Computed values

1. polar orthorhombic (Pca21) Hf0.5Zr0.5O2 with Sc on 6.25% of the cation sites and compensating vacancies on 1.56% of the O sites, (001) film at -2% biaxial strain, one quasi-random Hf15Zr15Sc2O63 cell: PBEsol (remark: not checked against measurements) mean static permittivity (at fixed strain) 22.6, static permittivity normal to the film (at fixed strain) 24.7, mean optical permittivity 5.29, static permittivity along the long axis a (at fixed strain) 19.6, static permittivity along b (at fixed strain) 23.4, static permittivity along the polar axis c (at fixed strain) 24.7
2. Sc-doped rutile TiO$_2$ with 2 Sc replacing Ti and 1 O vacancy per 8 formula units, lowest-energy ordering found, (110) film commensurate with its MoO$_2$ substrate, monoclinic Cm, ideal rutile axes chosen so that a ≤ b, single domain, mechanically clamped response at 0 K: PBEsol (remark: the same calculation in r2SCAN+rVV10 missed its lab check; for one orientation of the dopants; undoped rutile TiO2 comes out much too soft) mean static permittivity 27.3, static permittivity normal to the film 10.1, static permittivity along a 29.0, static permittivity along b 28.5, static permittivity along c 24.6
3. Ca-doped monoclinic HfO$_2$ (P21/c) with Ca on 3.12% of cation sites and charge-compensating vacancies on 1.56% of O sites, coherent with the (111) plane of the polar phase at +1% biaxial strain, in its own most stable orientation, one SQS supercell (Hf$_{31}$CaO$_{63}$): r²SCAN+rVV10 (remark: not checked against measurements) mean static permittivity (at fixed strain) 18.2, static permittivity normal to the film (at fixed strain, with its long axis at about 55° to the film's normal, its twofold axis at about 55° to the film's normal and the normal within its obtuse angle) 19.8, mean optical permittivity 4.68, lowest principal static permittivity (at fixed strain) 15.9, middle principal static permittivity (at fixed strain) 18.6, highest principal static permittivity (at fixed strain) 20.0
4. m-ZrO$_2$ (P21/c), ε$_{xx}$ = ε$_{yy}$ = -2% referred to the polar phase's (101) plane, this phase's own lowest-energy orientation: r²SCAN+rVV10 (remark: not checked against measurements; the monoclinic phase is strongly distorted) mean static permittivity (at fixed strain) 27.9, static permittivity normal to the film (at fixed strain, with its long axis at about 45° to the film's normal, its twofold axis in the film's plane and the normal within its acute angle) 24.5, mean optical permittivity 4.87, lowest principal static permittivity (at fixed strain) 17.3, middle principal static permittivity (at fixed strain) 24.6, highest principal static permittivity (at fixed strain) 41.9